GaTaO4 (gallium tantalate) in Cmc21, #36 by DFT-PBE (remark: doubtful) → directional harmonic mean hole mass ⟨1/m_h*⟩⁻¹ 1.451 mₑ
AlGaPAs in Pmm2, #25, V_As (q = 0), periodic cell with 32 atoms by RPBE (remark: doubtful: the moment doesn't fit the electron count, so bands are partly filled on this k-mesh) → total spin magnetic moment of the cell 0.808 μB, largest local spin magnetic moment μ_spin 0.047 μB